Task: estimate the DD-RSH-CAM with spin-orbit coupling result for RbK2Ag3As2 [R-3m].
Answer: calculated lowest direct band-to-band transition energy minus band gap in DD-RSH-CAM 0.00 eV

Task: estimate the DD-RSH-CAM with spin-orbit coupling result for (NH4)2Se4 [C2].
Answer: calculated lowest direct band-to-band transition energy minus band gap in DD-RSH-CAM 0.00 eV

Q: What does DD-RSH-CAM with spin-orbit coupling give for SrHgSiS4 [I-4]?
A: The calculated lowest direct band-to-band transition energy minus band gap in DD-RSH-CAM is 0.76 eV.

Q: What does DD-RSH-CAM with spin-orbit coupling give for Ba₃BiO₃Br₃ [R3m]?
A: The calculated lowest direct band-to-band transition energy minus band gap in DD-RSH-CAM is 0.14 eV.

Q: What does DD-RSH-CAM with spin-orbit coupling give for TlBiO₂ [P2₁/m]?
A: The calculated lowest direct band-to-band transition energy minus band gap in DD-RSH-CAM is 0.82 eV.

Q: What does DD-RSH-CAM with spin-orbit coupling give for NaInSe₂ [R-3m]?
A: The calculated lowest direct band-to-band transition energy minus band gap in DD-RSH-CAM is 0.28 eV.

Task: estimate the DD-RSH-CAM result for rhombohedral AlF₃.
Answer: calculated lowest direct band-to-band transition energy minus band gap in DD-RSH-CAM 0.00 eV

Q: What does DD-RSH-CAM with spin-orbit coupling give for CsAgH₂ [R-3c]?
A: The calculated lowest direct band-to-band transition energy minus band gap in DD-RSH-CAM is 0.04 eV.

Q: What does DD-RSH-CAM with spin-orbit coupling give for CsMgP [P4/nmm]?
A: The calculated lowest direct band-to-band transition energy minus band gap in DD-RSH-CAM is 0.04 eV.

Task: estimate the DD-RSH-CAM result for berlinite-type BPO₄.
Answer: calculated lowest direct band-to-band transition energy minus band gap in DD-RSH-CAM 0.16 eV

Q: What does DD-RSH-CAM with spin-orbit coupling give for RbHSe [P4/nmm]?
A: The calculated lowest direct band-to-band transition energy minus band gap in DD-RSH-CAM is 0.22 eV.

Q: What does DD-RSH-CAM with spin-orbit coupling give for KInBr2 [Pnma]?
A: The calculated lowest direct band-to-band transition energy minus band gap in DD-RSH-CAM is 0.06 eV.

Q: What does DD-RSH-CAM with spin-orbit coupling give for AsSeI [P3m1]?
A: The calculated lowest direct band-to-band transition energy minus band gap in DD-RSH-CAM is 0.14 eV.

Q: What does DD-RSH-CAM with spin-orbit coupling give for KBaNbO₄ [C2/m]?
A: The calculated lowest direct band-to-band transition energy minus band gap in DD-RSH-CAM is 0.08 eV.

Task: estimate the DD-RSH-CAM with spin-orbit coupling result for CsInBr₄ [I-4].
Answer: calculated lowest direct band-to-band transition energy minus band gap in DD-RSH-CAM 0.00 eV

Task: estimate the DD-RSH-CAM with spin-orbit coupling result for NaAg₃S₂ [Fd-3m].
Answer: calculated lowest direct band-to-band transition energy minus band gap in DD-RSH-CAM 0.00 eV

Task: estimate the DD-RSH-CAM with spin-orbit coupling result for ZnAl₂Se₄ [I-4].
Answer: calculated lowest direct band-to-band transition energy minus band gap in DD-RSH-CAM 0.00 eV

Q: What does DD-RSH-CAM with spin-orbit coupling give for Na3TlCl4 [Pm-3m]?
A: The calculated lowest direct band-to-band transition energy minus band gap in DD-RSH-CAM is 0.00 eV.

Task: estimate the DD-RSH-CAM with spin-orbit coupling result for zinc-blende BeTe.
Answer: calculated lowest direct band-to-band transition energy minus band gap in DD-RSH-CAM 1.78 eV

Task: estimate the DD-RSH-CAM with spin-orbit coupling result for Cs₄Au₂O [I-42m].
Answer: calculated lowest direct band-to-band transition energy minus band gap in DD-RSH-CAM 0.00 eV

Q: What does DD-RSH-CAM with spin-orbit coupling give for Pb2BrCl3 [Pmc21]?
A: The calculated lowest direct band-to-band transition energy minus band gap in DD-RSH-CAM is 0.30 eV.

Q: What does DD-RSH-CAM with spin-orbit coupling give for HgHfCl₆ [R-3]?
A: The calculated lowest direct band-to-band transition energy minus band gap in DD-RSH-CAM is 0.00 eV.

Q: What does DD-RSH-CAM with spin-orbit coupling give for SrBe₄O₅ [C2]?
A: The calculated lowest direct band-to-band transition energy minus band gap in DD-RSH-CAM is 0.10 eV.

Task: estimate the DD-RSH-CAM result for KSH [P2₁/m].
Answer: calculated lowest direct band-to-band transition energy minus band gap in DD-RSH-CAM 0.00 eV